DFT results

Crystal	Space group	Case	Method	Remark	²⁷Al isotropic hyperfine coupling constant [MHz]	²⁷Al anisotropic hyperfine constant b (A∥ = a + 2b) [MHz]
wurtzite AlN	P63mc	C on N's site next to C on N's site, charge +3, spin 1/2, about Cs symmetry, nucleus: Al with 3 N at 1.85 Å and 1 C at 2.24 Å, 3.15 Å from the atom with the most spin, mean of 2 alike	r2SCAN on HSE06 geometries	the isotropic part lacks core polarization	8.22	2.69